DFT results

Y$_{3}$AsS$_{2}$ [Immm, #71], neutral S$_{\mathrm{i}}$, relative to the pure elements, supercell of 30 atoms / PET-MAD-S 1.6 (machine-learned potential) / energy of formation 1.09 eV
SnTi$_{4}$C$_{2}$Se [P-6m2, #187], neutral Se$_{\mathrm{Ti}}$ (site 1 of 2), relative to the pure elements, supercell of 32 atoms / HSE06 (remark: doubtful: it includes the strain energy of another functional's geometry) / energy of formation 6.50 eV